First-principles data

SevenNet-l3i5 (machine-learned potential) run on LaPdInGa₂ (Imm2), +3% equibiaxial strain in (100) finished: E(ε) − E(0) = 9.496 meV atom⁻¹, ⟨σ_∥⟩ (tension positive) = 2.277 GPa
PET-OMat-S (machine-learned potential) run on La₂Ir₄GeSi₃ (P4̄m2), -3.6% equibiaxial strain in (001) finished: E(ε) − E(0) = 35.83 meV atom⁻¹, ⟨σ_∥⟩ (tension positive) = -9.060 GPa
MACE-MPA-0 (machine-learned potential) run on Ca₅Ir₃S₁₂ (P6̄2m), +0.8% axial strain in the [11̄00] direction finished: E(ε) − E(0) = 0.178 meV atom⁻¹, uniaxial tensile stress (negative in compression) = 0.346 GPa
PET-OMat-S (machine-learned potential) run on rock-salt CdO, +0.8% equibiaxial strain in (001) finished: E(ε) − E(0) = 0.808 meV atom⁻¹, ⟨σ_∥⟩ (tension positive) = 1.197 GPa
PET-OMat-S (machine-learned potential) run on Pd₃Si₄ (C2/m), -1% equibiaxial strain in (001) finished: E(ε) − E(0) = 1.816 meV atom⁻¹, ⟨σ_∥⟩ (tension positive) = -1.780 GPa
MACE-MPA-0 (machine-learned potential) run on Y6PbGe3Si4 (P1), -3% biaxial strain in the (001) plane finished: E(ε) − E(0) = 18.88 meV atom⁻¹, ⟨σ_∥⟩ (tension positive) = -4.608 GPa
CHGNet 0.3.0 (machine-learned potential) run on IrRuZnGa (F4̄3m), +2% equibiaxial strain in (110) finished: E(ε) − E(0) = 5.347 meV atom⁻¹, ⟨σ_∥⟩ (tension positive) = 2.975 GPa
MEAM (force field) run on NiCu9 (Cm), -2% uniaxial strain along [001] finished: E(ε) − E(0) = 1.792 meV atom⁻¹, uniaxial tensile stress (negative in compression) = -2.428 GPa
r²SCAN+D3(BJ) run on In₂B₃N₄As (Imm2), (001)-plane biaxial strain: +4.5%, cell clamped out of plane finished: E(ε) − E(0) = 46.05 meV atom⁻¹, ⟨σ_∥⟩ (tension positive) = 13.41 GPa
GGA-PBEsol run on TaAs₂ (C2/m), -3% axial strain in the [010] direction finished: E(ε) − E(0) = 10.69 meV atom⁻¹, uniaxial tensile stress (negative in compression) = -6.465 GPa
r²SCAN run on Si₂GeC₃ (Cm), +0.8% equibiaxial strain in (100) finished: E(ε) − E(0) = 2.395 meV atom⁻¹, ⟨σ_∥⟩ (tension positive) = 4.505 GPa
PET-OMAD-S (machine-learned potential) run on NbPdSi (Pnma), (010)-plane biaxial strain: +2.4%, cell clamped out of plane finished: E(ε) − E(0) = 20.18 meV atom⁻¹, ⟨σ_∥⟩ (tension positive) = 8.639 GPa
MEAM (force field) run on Mn₂FeCo (Amm2), +1% equibiaxial strain in (001) finished: E(ε) − E(0) = 1.629 meV atom⁻¹, ⟨σ_∥⟩ (tension positive) = 2.169 GPa
PET-OMat-S (machine-learned potential) run on Ni5Al6 (Immm), +1% biaxial strain in the (001) plane finished: E(ε) − E(0) = 2.163 meV atom⁻¹, ⟨σ_∥⟩ (tension positive) = 2.623 GPa
MACE-MPA-0 (machine-learned potential) run on Sc4AsS4 (C2/m), +3% uniaxial strain along [100] finished: E(ε) − E(0) = 5.273 meV atom⁻¹, uniaxial tensile stress (negative in compression) = 2.705 GPa
PET-OMat-S (machine-learned potential) run on Zr₄TaN₄ (I4/m), +3% equibiaxial strain in (001) finished: E(ε) − E(0) = 31.10 meV atom⁻¹, ⟨σ_∥⟩ (tension positive) = 11.95 GPa
EAM (force field) run on beta′-TiCu₄, +4.5% equibiaxial strain in (001) finished: E(ε) − E(0) = 2.341 meV atom⁻¹, ⟨σ_∥⟩ (tension positive) = -0.136 GPa
GGA-PBEsol run on rhombohedral LaFeO₃, -2% axial strain in the [112̄0] direction (remark: doubtful) finished: E(ε) − E(0) = 1.510 meV atom⁻¹, uniaxial tensile stress (negative in compression) = -2.289 GPa
SevenNet-l3i5 (machine-learned potential) run on Rb₂Na₂Pb₄SbAs₃ (Cm), +2% equibiaxial strain in (001) finished: E(ε) − E(0) = 2.481 meV atom⁻¹, ⟨σ_∥⟩ (tension positive) = 0.557 GPa
revTPSS run on ordered Si₀.₅Ge₀.₃₇₅Sn₀.₁₂₅ (Pmm2), +4.5% equibiaxial strain in (010) finished: E(ε) − E(0) = 44.88 meV atom⁻¹, ⟨σ_∥⟩ (tension positive) = 6.495 GPa
GGA-PBEsol run on HfTiO4 (P-421m), -0.8% biaxial strain in the (001) plane finished: E(ε) − E(0) = 1.897 meV atom⁻¹, ⟨σ_∥⟩ (tension positive) = -3.049 GPa
MACE-MPA-0 (machine-learned potential) run on NaCl-type CeN, (111)-plane biaxial strain: +1%, cell clamped out of plane finished: E(ε) − E(0) = 3.346 meV atom⁻¹, ⟨σ_∥⟩ (tension positive) = 3.277 GPa
r²SCAN run on Ba₂MgS₂Br₂ (I4/mmm), (001)-plane biaxial strain: +3.6%, cell clamped out of plane finished: E(ε) − E(0) = 21.32 meV atom⁻¹, ⟨σ_∥⟩ (tension positive) = 3.050 GPa
PET-OMat-S (machine-learned potential) run on Zr₃NbAl₂C₂ (P3m1), (0001)-plane biaxial strain: +2%, cell clamped out of plane finished: E(ε) − E(0) = 13.02 meV atom⁻¹, ⟨σ_∥⟩ (tension positive) = 5.993 GPa